With DFT (r2SCAN), we obtain for intermetallic V6MnFe (space group I4/mmm) a magnetic moment of 0.00 Bohr magnetons per atom.

With DFT (r2SCAN), we obtain for the lithium neptunium oxide Li8NpO6 (space group R-3) a magnetic moment of 0.20 Bohr magnetons per atom.

Calculations on Cl2CoF2K2 (space group C2/m) with r2SCAN+U yield a magnetic moment of 0.43 Bohr magnetons per atom.

Calculations on intermetallic TiPd5Al4 (space group P4/mmm) with DFT (r2SCAN) yield a magnetic moment of 0.00 Bohr magnetons per atom.

Calculations on the potassium strontium uranium oxide KSr2UO5 (space group Immm) with r2SCAN+U yield a magnetic moment of 0.00 Bohr magnetons per atom.

Calculations on intermetallic Zr3MoCo8 (space group R3m) with DFT (r2SCAN) yield a magnetic moment of 0.96 Bohr magnetons per atom.

Calculations on 2H-tantalum(IV) selenide with r2SCAN+rVV10 yield a magnetic moment of 0.00 Bohr magnetons per atom.

With DFT (r2SCAN), we obtain for Ba6H8S (space group R-3) a magnetic moment of 0.13 Bohr magnetons per atom.